Calculations on NbSi2N4 (space group R3m, rhombohedral) (double counting: following, bands: r2scan, kelvin: 600, wavelength: 633) with r2SCAN+DMFT at 600 K with no U on the anions yield an E_g from paramagnetic DMFT optics of 0.0 eV, a R(633 nm) from DMFT of 19 %, a DMFT absorption coefficient at 633 nm of 9.0 per μm, a DMFT optical spectral weight below 0.5 eV relative to band theory of 83 %, an α_sol (flat metal surface, DMFT) of 79 % and a DMFT luminous transmittance of a 10 nm thick film of 78 %.

With r2SCAN+DMFT at 600 K with no U on the anions, we obtain for LiTa2N3 (space group P63/mcm, hexagonal) (double counting: following, bands: r2scan, kelvin: 600, wavelength: 633) an E_g from paramagnetic DMFT optics of 0.0 eV, a R(633 nm) from DMFT of 29 %, a DMFT absorption coefficient at 633 nm of 8.7 per μm, a DMFT optical spectral weight below 0.5 eV relative to band theory of 99 %, an α_sol (flat metal surface, DMFT) of 69 % and a DMFT luminous transmittance of a 10 nm thick film of 51 %.

Calculations on Bi5V3O15 (space group P1, triclinic) (double counting: following, kelvin: 600, wavelength: 633) with r2SCAN+DMFT at 600 K with no U on the anions yield an E_g from paramagnetic DMFT optics of 2.8 eV and a DMFT absorption coefficient at 633 nm of 0.0 per μm.

Calculations on orthorhombic perovskite SrNbO3 (double counting: following, kelvin: 600, wavelength: 633) with r2SCAN+DMFT at 600 K with no U on the anions yield an E_g from paramagnetic DMFT optics of 0.0 eV and a R(633 nm) from DMFT of 51 %.

With r2SCAN+DMFT at 600 K with no U on the anions, we obtain for LaNb2O6 (space group Pmma, orthorhombic) (double counting: following, kelvin: 600, wavelength: 633) an E_g from paramagnetic DMFT optics of 0.0 eV.

With r2SCAN+DMFT at 600 K with a fixed double counting, we obtain for MgCu2-type YFe2 (double counting: fixed, bands: r2scan, kelvin: 600, wavelength: 5000) an E_g from paramagnetic DMFT optics of 0.0 eV, a R(5000 nm) from DMFT of 83 %, a DMFT absorption coefficient at 5000 nm of 26.9 per μm, a DMFT optical spectral weight below 0.5 eV relative to band theory of 101 %, a DMFT solar absorptance of a flat surface of 36 % and a daylight transmittance of a 10 nm film of the metal from dynamical mean-field theory of 21 %.

Calculations on ErCoSb (space group F-43m, cubic) (double counting: fixed, bands: r2scan, kelvin: 600, wavelength: 5000) with r2SCAN+DMFT at 600 K with no U on the anions and a fixed double counting (remark: 4f levels left out) yield an E_g from paramagnetic DMFT optics of 0.0 eV, a R(5000 nm) from DMFT of 89 %, a DMFT absorption coefficient at 5000 nm of 27.6 per μm, a DMFT optical spectral weight below 0.5 eV relative to band theory of 81 %, a DMFT solar absorptance of a flat surface of 60 % and a daylight transmittance of a 10 nm film of the metal from dynamical mean-field theory of 35 %.

Calculations on Sc5HfTi2N8 (space group C2/m, monoclinic) (double counting: following, kelvin: 600, wavelength: 555) with r2SCAN+DMFT at 600 K with no U on the anions yield an E_g from paramagnetic DMFT optics of 0.0 eV, a R(555 nm) from DMFT of 10 %, a DMFT absorption coefficient at 555 nm of 12.3 per μm, a DMFT optical spectral weight below 0.5 eV relative to band theory of 100 %, an α_sol (flat metal surface, DMFT) of 48 % and a daylight transmittance of a 10 nm film of the metal from dynamical mean-field theory of 80 %.

Calculations on LiMgMn2GeAs (space group P4mm, tetragonal) (double counting: following, bands: r2scan, kelvin: 600, wavelength: 5000) with r2SCAN+DMFT at 600 K with no U on the anions yield an E_g from paramagnetic DMFT optics of 0.0 eV, a R(5000 nm) from DMFT of 57 %, a DMFT absorption coefficient at 5000 nm of 8.5 per μm, a DMFT optical spectral weight below 0.5 eV relative to band theory of 34 %, an α_sol (flat metal surface, DMFT) of 59 % and a daylight transmittance of a 10 nm film of the metal from dynamical mean-field theory of 37 %.

Calculations on HgNiMn2O6 (space group R-3) (u: 7.8, double counting: following, bands: r2scan, kelvin: 600, wavelength: 633) with r2SCAN+DMFT at 600 K with U = 7.8 eV and no U on the anions yield an E_g from paramagnetic DMFT optics of 1.5 eV, a R(633 nm) from DMFT of 28 %, a DMFT absorption coefficient at 633 nm of 11.7 per μm, a DMFT absorption onset (α = 5 μm⁻¹) in the insulating state of 1.7 eV and a DMFT solar absorptance of an insulating film 200 nm thick of 54 %.

Calculations on TlNi2O4 (space group Fd-3m, cubic) (double counting: following, bands: r2scan, kelvin: 600, wavelength: 5000) with r2SCAN+DMFT at 600 K with no U on the anions yield an E_g from paramagnetic DMFT optics of 0.0 eV, a R(5000 nm) from DMFT of 75 %, a DMFT absorption coefficient at 5000 nm of 16.3 per μm, a DMFT optical spectral weight below 0.5 eV relative to band theory of 40 %, a DMFT solar absorptance of a flat surface of 69 % and a daylight transmittance of a 10 nm film of the metal from dynamical mean-field theory of 49 %.

With r2SCAN+DMFT at 600 K with no U on the anions, we obtain for epsilon-TiO (double counting: following, kelvin: 600, wavelength: 365) an E_g from paramagnetic DMFT optics of 0.0 eV, a R(365 nm) from DMFT of 62 %, a DMFT absorption coefficient at 365 nm of 90.6 per μm, a DMFT optical spectral weight below 0.5 eV relative to band theory of 83 %, an α_sol (flat metal surface, DMFT) of 45 % and a daylight transmittance of a 10 nm film of the metal from dynamical mean-field theory of 20 %.

Calculations on Y2Mn3Fe (space group R-3m) (double counting: fixed, bands: r2scan, kelvin: 600, wavelength: 5000) with r2SCAN+DMFT at 600 K with a fixed double counting yield an E_g from paramagnetic DMFT optics of 0.0 eV, a R(5000 nm) from DMFT of 83 %, a DMFT absorption coefficient at 5000 nm of 26.4 per μm, a DMFT optical spectral weight below 0.5 eV relative to band theory of 90 %, a DMFT solar absorptance of a flat surface of 38 % and a daylight transmittance of a 10 nm film of the metal from dynamical mean-field theory of 23 %.

With r2SCAN+DMFT at 600 K with a fixed double counting, we obtain for ErCoB4 (space group Pbam, orthorhombic) (double counting: fixed, bands: r2scan, kelvin: 600, wavelength: 5000) (remark: 4f levels left out) an E_g from paramagnetic DMFT optics of 0.0 eV, a R(5000 nm) from DMFT of 80 %, a DMFT absorption coefficient at 5000 nm of 21.0 per μm, a DMFT optical spectral weight below 0.5 eV relative to band theory of 93 %, a DMFT solar absorptance of a flat surface of 53 % and a daylight transmittance of a 10 nm film of the metal from dynamical mean-field theory of 31 %.

With r2SCAN+DMFT at 600 K with J = 1.1 eV, no U on the anions and a fixed double counting, we obtain for Mn2NH (space group R-3m, rhombohedral) (j: 1.1, double counting: fixed, bands: r2scan, kelvin: 600, wavelength: 5000) an E_g from paramagnetic DMFT optics of 0.0 eV, a R(5000 nm) from DMFT of 76 %, a DMFT absorption coefficient at 5000 nm of 18.5 per μm, a DMFT optical spectral weight below 0.5 eV relative to band theory of 30 %, an α_sol (flat metal surface, DMFT) of 50 % and a daylight transmittance of a 10 nm film of the metal from dynamical mean-field theory of 34 %.

With r2SCAN+DMFT at 600 K with no U on the anions and a fixed double counting, we obtain for Hf4Co4SnSb3 (space group P-43m, cubic) (double counting: fixed, bands: r2scan, kelvin: 600, wavelength: 5000) an E_g from paramagnetic DMFT optics of 0.0 eV, a R(5000 nm) from DMFT of 84 %, a DMFT absorption coefficient at 5000 nm of 19.8 per μm, a DMFT optical spectral weight below 0.5 eV relative to band theory of 85 %, a DMFT solar absorptance of a flat surface of 58 % and a daylight transmittance of a 10 nm film of the metal from dynamical mean-field theory of 21 %.